DFT-r2SCAN run on amorphous In-Ga-Zn oxide (In:Ga:Zn = 1:4:1), O atom (bonded to 2 In, 1 Ga and 1 Zn; to 1 In, 1 Ga and 1 Zn without the defect; 2.68 Å from the defect) at an O vacancy holding two H (charge +2; as one H on metal and a hydroxyl; the missing O was bonded to 1 In, 1 Ga and 2 Zn; nearest metals Zn at 1.9 Å, Zn at 2.0 Å, Ga at 2.2 Å, In at 2.4 Å and Ga at 3.5 Å) (remark: not checked against measurements; a learned potential made the glass; the structure isn't a minimum in HSE06; without the cell's charged background, about 0.2 eV higher per unit of positive charge; with the core hole its sign may differ) finished: initial-state O 1s core-level binding energy shift relative to the O average in the defect-free film = 0.07 eV, defect-induced initial-state shift in the O 1s binding energy of the same atom = 0.04 eV